Computed values

With r2SCAN, we obtain for Si(Ga) in InGa2AlP4 in P-42m (1 of 8 replaced) a substitution energy of 1.79 eV. Calculations on Va(Sc)^0 (10-fold site) in Sc3Si5 in P1 (Si-rich limit, 32-atom supercell) with LDA (remark: doubtful: it includes the strain energy of another functional's geometry) yield a defect formation energy of 2.16 eV.